OFR2 predicts that CuYGe (No. 186) (cell parameters taken from CuYSn) has a density of states within about 0.2 eV of the Fermi energy of 0.140 states/eV per atom.
PBEsol predicts that rubidium hydrosulfide (RbHS) (No. 63) has a low-frequency dielectric constant of 6.
r²SCAN+D3(BJ)-ATM predicts that ScAgF4 (No. 123) has an atomic volume of 13 Å³ per atom.
PET-OMat-S (machine-learned potential) gives stannite-type Cu2ZnSiTe4 (under an applied pressure of 6 GPa) an atomic volume of 25 Å³ per atom.
rSCAN predicts that Sn2Ge5C (Cmm2) (+1.6% biaxial strain in the (100) plane) has a density of states within about 0.2 eV of the Fermi energy of 0.120 states/eV per atom.
GW (G0W0@PBEsol) gives hcp aluminum (No. 194) (remark: doubtful: the k-mesh, or the interpolation on it, may be too coarse) a density of states within about 0.2 eV of the Fermi energy of 0.410 states/eV per atom.
r2SCAN gives FrTl2NbS4 (No. 121) a ΔE_f of -1.0 eV atom⁻¹.
r2SCAN predicts that BaGaSi (P4/nmm) has an atomic volume of 28 Å³ per atom.
HSE06 predicts that VSbO5 (No. 15) has a ΔE_f of -1.9 eV atom⁻¹.
LDA gives LaRhBN (No. 129) a ΔE_f of -1.3 eV atom⁻¹.
PBEsol gives CsSr2Nb3O10 (P4/mmm) (remark: without LO-TO splitting) a highest phonon wavenumber at q = 0 (without LO–TO splitting) of 926 cm⁻¹.
MACE-MPA-0 (machine-learned potential) predicts that Ba2RuCuN (No. 123) has an atomic volume of 26 Å³ per atom.